Computed values

| Formula | System | Theory | Remark | Result |
|---|---|---|---|---|
| amorphous In-Ga-Zn-O (In:Ga:Zn = 2:3:1) | O atom (neighbours Ga at 1.80 Å (which has 4 O), In at 2.09 Å (5 O), In at 2.15 Å (5 O); 3.24 Å from the defect) at an O vacancy (charge +2; the missing O was bonded to 2 Ga and 1 Zn; nearest metals Ga at 1.7 Å, Ga at 2.3 Å, Zn at 2.5 Å, Ga at 3.4 Å and Zn at 3.7 Å), 1 eV broadening, energies calibrated against the measured ZnO peak | r2SCAN with a full core hole | such values missed their lab check; a learned potential made the glass; includes a lasting rearrangement of the glass | O K-edge XANES onset energy at σ = 0.25 Mb 531.74 eV; O K-edge XAS centroid (528–548 eV) 538.47 eV; photon energy of the 1st of 4 absorption maxima at the oxygen K edge 533.3 eV; O K-edge XAS peak position (peak 2 of 4) 537.1 eV; photon energy at the 3rd of 4 O K-edge absorption maxima 540.0 eV; O K-edge XANES peak energy (peak 4 of 4) 542.8 eV |
| a-In-Ga-O (cation ratio In:Ga = 1:2) | O atom (neighbours Ga at 1.82 Å (which has 4 O), In at 2.13 Å (5 O), In at 2.15 Å (6 O)), melt-quench model no. 2, without defects, 1 eV smearing, energy calibration from the experimental ZnO peak position | r2SCAN with a full core hole | such values missed their lab check; a learned potential made the glass | O K-edge XANES onset energy at σ = 0.25 Mb 532.00 eV; O K-edge XAS centroid (528–548 eV) 538.60 eV; photon energy of the 1st of 3 absorption maxima at the oxygen K edge 533.3 eV; O K-edge XAS peak position (peak 2 of 3) 539.9 eV; photon energy at the 3rd of 3 O K-edge absorption maxima 543.5 eV |
| low-density amorphous InGaZnO4 (4.75 g/cm³) | O atom (neighbours Ga at 1.83 Å (which has 4 O), Ga at 1.93 Å (5 O), Ga at 1.99 Å (5 O); 2.71 Å from the defect) at an O vacancy (charge +2; the missing O was bonded to 1 In and 2 Ga; nearest metals In at 2.0 Å, Ga at 2.7 Å, Ga at 3.0 Å, Ga at 3.2 Å and Ga at 3.7 Å), 1 eV broadening, energies calibrated against the measured ZnO peak | r2SCAN with half a core hole | such values missed their lab check; a learned potential made the glass; includes a lasting rearrangement of the glass | O K-edge XANES onset energy at σ = 0.25 Mb 532.37 eV; O K-edge XAS centroid (528–548 eV) 539.29 eV; photon energy of the 1st of 3 absorption maxima at the oxygen K edge 535.1 eV; O K-edge XAS peak position (peak 2 of 3) 536.8 eV; photon energy at the 3rd of 3 O K-edge absorption maxima 540.1 eV |
| amorphous Ga-Zn oxide (Ga:Zn = 1:5) | O atom (neighbours Ga at 1.83 Å (which has 4 O), Ga at 1.84 Å (4 O), Zn at 1.96 Å (4 O)), defect-free, quenched sample 4, 1 eV broadening, energy scale calibrated to ZnO's measured peak | LAK with a full core hole on r2SCAN geometries | such values missed their lab check; a learned potential made the glass | O K-edge XANES onset energy at σ = 0.25 Mb 532.44 eV; O K-edge XAS centroid (528–548 eV) 538.88 eV; photon energy of the 1st of 3 absorption maxima at the oxygen K edge 534.6 eV; O K-edge XAS peak position (peak 2 of 3) 537.6 eV; photon energy at the 3rd of 3 O K-edge absorption maxima 541.3 eV |
| amorphous In-Ga oxide (In:Ga = 2:1) | O atom (neighbours Ga at 1.88 Å (which has 4 O), In at 2.27 Å (5 O), In at 2.28 Å (6 O), In at 2.30 Å (6 O)), defect-free, quenched sample 5, 1 eV broadening, energy scale calibrated to ZnO's measured peak | r2SCAN with a full core hole | such values missed their lab check; a learned potential made the glass | O K-edge XANES onset energy at σ = 0.25 Mb 532.19 eV; O K-edge XAS centroid (528–548 eV) 538.17 eV; photon energy of the 1st of 2 absorption maxima at the oxygen K edge 533.9 eV; O K-edge XAS peak position (peak 2 of 2) 538.2 eV |
| amorphous Ga-Zn oxide (Ga:Zn = 2:1) | O atom (neighbours Ga at 1.89 Å (which has 4 O), Ga at 1.96 Å (5 O), Ga at 2.17 Å (5 O), Ga at 2.18 Å (5 O)), defect-free, quenched sample 2, 1 eV broadening, energy scale calibrated to ZnO's measured peak | r2SCAN with a full core hole | such values missed their lab check; a learned potential made the glass | O K-edge XANES onset energy at σ = 0.25 Mb 532.75 eV; O K-edge XAS centroid (528–548 eV) 538.64 eV; photon energy of the 1st of 3 absorption maxima at the oxygen K edge 534.7 eV; O K-edge XAS peak position (peak 2 of 3) 541.2 eV; photon energy at the 3rd of 3 O K-edge absorption maxima 546.3 eV |
| amorphous In-Ga-Zn oxide (In:Ga:Zn = 2:1:3) | O atom (neighbours Zn at 1.96 Å (which has 5 O), Zn at 2.06 Å (4 O), In at 2.17 Å (5 O), In at 2.31 Å (5 O)), defect-free, quenched sample 7, 1 eV broadening, energy scale calibrated to ZnO's measured peak | r2SCAN with a full core hole | such values missed their lab check; a learned potential made the glass | O K-edge XANES onset energy at σ = 0.25 Mb 531.78 eV; O K-edge XAS centroid (528–548 eV) 538.19 eV; photon energy of the 1st of 2 absorption maxima at the oxygen K edge 533.3 eV; O K-edge XAS peak position (peak 2 of 2) 541.4 eV |
| a-In-Ga-O (cation ratio In:Ga = 1:5) | O atom (neighbours Ga at 1.87 Å (which has 4 O), Ga at 1.94 Å (5 O), Ga at 1.96 Å (5 O)), melt-quench model no. 7, without defects, 1 eV smearing, energy calibration from the experimental ZnO peak position | r2SCAN with a full core hole | such values missed their lab check; a learned potential made the glass | O K-edge XANES onset energy at σ = 0.25 Mb 532.55 eV; O K-edge XAS centroid (528–548 eV) 538.69 eV; photon energy of the 1st of 3 absorption maxima at the oxygen K edge 535.0 eV; O K-edge XAS peak position (peak 2 of 3) 540.6 eV; photon energy at the 3rd of 3 O K-edge absorption maxima 543.1 eV |
| amorphous In-Ga-Zn-O (In:Ga:Zn = 1:4:1) | O atom (neighbours Ga at 1.91 Å (which has 5 O), In at 2.06 Å (5 O), In at 2.15 Å (5 O); 3.54 Å from the defect) at an O vacancy (charge 0; the missing O was bonded to 1 In, 2 Ga and 1 Zn; nearest metals Ga at 1.5 Å, Zn at 1.8 Å, In at 2.3 Å, Ga at 2.8 Å and Zn at 3.1 Å), 1 eV broadening, energies calibrated against the measured ZnO peak | r2SCAN with half a core hole | such values missed their lab check; a learned potential made the glass | O K-edge XANES onset energy at σ = 0.25 Mb 531.21 eV; O K-edge XAS centroid (528–548 eV) 539.16 eV; photon energy of the 1st of 3 absorption maxima at the oxygen K edge 532.6 eV; O K-edge XAS peak position (peak 2 of 3) 534.1 eV; photon energy at the 3rd of 3 O K-edge absorption maxima 540.3 eV |
| amorphous In-Zn oxide (In:Zn = 1:2) | O atom (neighbours Zn at 1.94 Å (which has 4 O), Zn at 2.05 Å (5 O), In at 2.18 Å (5 O), In at 2.24 Å (6 O)), defect-free, quenched sample 5, 1 eV broadening, energy scale calibrated to ZnO's measured peak | r2SCAN with half a core hole | such values missed their lab check; a learned potential made the glass | O K-edge XANES onset energy at σ = 0.25 Mb 531.58 eV; O K-edge XAS centroid (528–548 eV) 538.45 eV; photon energy of the 1st of 2 absorption maxima at the oxygen K edge 534.3 eV; O K-edge XAS peak position (peak 2 of 2) 538.0 eV |
| amorphous Ga-Zn oxide (Ga:Zn = 1:1) | O atom (neighbours Ga at 1.83 Å (which has 4 O), Zn at 1.94 Å (4 O), Zn at 2.02 Å (4 O); 3.4 Å from the defect) at an O vacancy (charge 0; the missing O was bonded to 1 Ga and 3 Zn; nearest metals Ga at 1.6 Å, Zn at 1.8 Å, Zn at 2.5 Å, Zn at 2.7 Å and Ga at 3.6 Å), 1 eV broadening, energy scale calibrated to ZnO's measured peak | LAK with a full core hole on r2SCAN geometries | such values missed their lab check; a learned potential made the glass | O K-edge XANES onset energy at σ = 0.25 Mb 531.68 eV; O K-edge XAS centroid (528–548 eV) 538.84 eV; photon energy of the 1st of 3 absorption maxima at the oxygen K edge 534.4 eV; O K-edge XAS peak position (peak 2 of 3) 538.0 eV; photon energy at the 3rd of 3 O K-edge absorption maxima 543.6 eV |
| a-In-Zn-O (cation ratio In:Zn = 1:3) | mean spectrum of 56 random O atoms, defect-free, 1 eV broadening, energy axis calibrated against the measured ZnO peak | r2SCAN with half a core hole | such values missed their lab check; a learned potential made the glass | O K-edge XANES onset energy at σ = 0.25 Mb 531.62 eV; O K-edge XAS centroid (528–548 eV) 538.66 eV; O K-edge XAS peak position (only peak) 534.8 eV |